{"compound": "Mg3Zn3S2Se2Te2", "space_group": "C2", "method": "WC", "energy of mixing from Mg3SSeTe and Zn3SSeTe in the Imm2 structure [meV/atom]": -9.692}